We ran RPBE on a lone ruthenium adatom on a pseudomorphic Zn monolayer film on Cu(111) (remark: the same calculation in r2SCAN+rVV10 missed its lab check on metal adatoms; the adatom is metastable, as it's lower once it enters or rearranges the surface; functionals disagree on its spin; the added element's arrangement is assumed) and found that its ΔE_ads from the free atom (negative = exothermic) is -3.899 eV.
When an isolated Cu adatom on Ru(0001) with 25% Mn in the top layer is calculated with RPBE (remark: the same calculation in r2SCAN+rVV10 missed its lab check on metal adatoms; the added element's arrangement is assumed), the ΔE_ads from the free atom (negative = exothermic) is -2.825 eV.